First-principles data

With derived from G0W0 from HSE06, we obtain for Cd3HgSe4 in P-43m a widening of HSE06's gap by G0W0 of 0.34 eV.